First-principles data

Nb4SnC3 in P63/mmc; r2SCAN; ρ$_{calc}$ 8.08 g/cm^3; energy above the lowest-energy combination of other phases 26 meV per atom; cohesive energy E$_{c}$ 7.06 eV atom⁻¹; D(E$_{F}$) 0.42 per eV per atom
Li60Ta11PO60 in C2/m; r2SCAN; ρ$_{calc}$ 4.48 g/cm^3; energy above the lowest-energy combination of other phases 29 meV per atom; cohesive energy E$_{c}$ 5.17 eV atom⁻¹
Ba$_{2}$NiSn$_{6}$ in Amm2; r2SCAN; ρ$_{calc}$ 6.37 g/cm^3; energy above the lowest-energy combination of other phases 103 meV per atom; cohesive energy E$_{c}$ 3.55 eV atom⁻¹; D(E$_{F}$) 0.44 per eV per atom
AlNV$_{2}$ in P6$_{3}$/mmc; r2SCAN; ρ$_{calc}$ 5.08 g/cm^3; energy above the lowest-energy combination of other phases 33 meV per atom; cohesive energy E$_{c}$ 5.33 eV atom⁻¹; D(E$_{F}$) 0.50 per eV per atom
Ag$_{3}$AsSe$_{4}$ in I$\bar{4}$2m; r2SCAN; ρ$_{calc}$ 5.67 g/cm^3; energy above the lowest-energy combination of other phases 35 meV per atom; cohesive energy E$_{c}$ 2.80 eV atom⁻¹
Bi$_{2}$Sr in Cmcm; r²SCAN+rVV10; ρ$_{calc}$ 8.41 g/cm^3; energy above the lowest-energy combination of other phases -10 meV per atom; cohesive energy E$_{c}$ 3.07 eV atom⁻¹; D(E$_{F}$) 0.29 per eV per atom
MnRu$_{6}$Ta$_{5}$ in Immm; r2SCAN; ρ$_{calc}$ 14.03 g/cm^3; energy above the lowest-energy combination of other phases 31 meV per atom; cohesive energy E$_{c}$ 7.14 eV atom⁻¹; D(E$_{F}$) 0.73 per eV per atom
GaMg$_{2}$N$_{4}$P in Pc; vdW-DF-cx; ρ$_{calc}$ 3.83 g/cm^3; energy above the lowest-energy combination of other phases -3 meV per atom
Bi3SbS6 in P21/m; r²SCAN+rVV10; ρ$_{calc}$ 6.24 g/cm^3; energy above the lowest-energy combination of other phases 3 meV per atom; cohesive energy E$_{c}$ 3.31 eV atom⁻¹
LiSrB3S6 in Cc; r²SCAN+rVV10; ρ$_{calc}$ 2.35 g/cm^3; energy above the lowest-energy combination of other phases 11 meV per atom; cohesive energy E$_{c}$ 4.76 eV atom⁻¹
Mg$_{2}$N$_{3}$Ta in C2/m; r2SCAN; ρ$_{calc}$ 7.23 g/cm^3; energy above the lowest-energy combination of other phases -205 meV per atom; cohesive energy E$_{c}$ 5.61 eV atom⁻¹
CoPdSb2 in P-3m1; r2SCAN; ρ$_{calc}$ 9.16 g/cm^3; energy above the lowest-energy combination of other phases 42 meV per atom; cohesive energy E$_{c}$ 3.70 eV atom⁻¹; D(E$_{F}$) 0.47 per eV per atom
Ge$_{2}$LaRh in Cmcm; r2SCAN; ρ$_{calc}$ 7.77 g/cm^3; energy above the lowest-energy combination of other phases -13 meV per atom; cohesive energy E$_{c}$ 5.21 eV atom⁻¹; D(E$_{F}$) 0.44 per eV per atom
B$_{2}$Ir$_{2}$Zn in I4/mmm; r2SCAN; ρ$_{calc}$ 14.10 g/cm^3; energy above the lowest-energy combination of other phases -78 meV per atom; cohesive energy E$_{c}$ 5.97 eV atom⁻¹; D(E$_{F}$) 0.13 per eV per atom
HfMn$_{3}$ in P3m1; PBEsol; ρ$_{calc}$ 11.00 g/cm^3; energy above the lowest-energy combination of other phases 43 meV per atom; D(E$_{F}$) 1.32 per eV per atom
Fe$_{3}$GaSi$_{2}$ in P$\bar{3}$m1; r2SCAN; ρ$_{calc}$ 7.68 g/cm^3; energy above the lowest-energy combination of other phases 111 meV per atom; cohesive energy E$_{c}$ 4.47 eV atom⁻¹; D(E$_{F}$) 0.38 per eV per atom
InS$_{3}$Y in Pnma; r2SCAN; ρ$_{calc}$ 4.73 g/cm^3; energy above the lowest-energy combination of other phases 86 meV per atom; cohesive energy E$_{c}$ 4.57 eV atom⁻¹
Al$_{8}$CuO$_{28}$Si$_{7}$ in P1; r2SCAN; ρ$_{calc}$ 3.27 g/cm^3; energy above the lowest-energy combination of other phases 76 meV per atom; cohesive energy E$_{c}$ 6.20 eV atom⁻¹
B3 magnesium telluride; r²SCAN+rVV10; ρ$_{calc}$ 3.78 g/cm^3; energy above the lowest-energy combination of other phases -492 meV per atom; cohesive energy E$_{c}$ 3.19 eV atom⁻¹; vs measured: MgTe (hexagonal, P63mc): density 3.86 g/cm³; MgTe (phase not stated): cohesive energy 571 kJ/mol (heats of formation)
Gd$_{7}$MnO$_{16}$Sc$_{8}$ in R$\bar{3}$m; r2SCAN; ρ$_{calc}$ 5.39 g/cm^3; energy above the lowest-energy combination of other phases 236 meV per atom; cohesive energy E$_{c}$ 6.37 eV atom⁻¹; D(E$_{F}$) 0.15 per eV per atom
IrScSi$_{2}$ in Pnma; r2SCAN; ρ$_{calc}$ 7.28 g/cm^3; energy above the lowest-energy combination of other phases 97 meV per atom; cohesive energy E$_{c}$ 5.97 eV atom⁻¹; D(E$_{F}$) 0.64 per eV per atom
cubic zirconium oxysulfide; r2SCAN; ρ$_{calc}$ 4.94 g/cm^3; energy above the lowest-energy combination of other phases -30 meV per atom; cohesive energy E$_{c}$ 6.63 eV atom⁻¹; vs measured: density 4.87 g/cm³ (cubic)
CuErPb in P6$_{3}$mc; r2SCAN; ρ$_{calc}$ 11.14 g/cm^3; energy above the lowest-energy combination of other phases 29 meV per atom; D(E$_{F}$) 0.12 per eV per atom
CdZr6N4 in Cmcm; PBEsol; ρ$_{calc}$ 7.48 g/cm^3; energy above the lowest-energy combination of other phases 57 meV per atom; D(E$_{F}$) 0.37 per eV per atom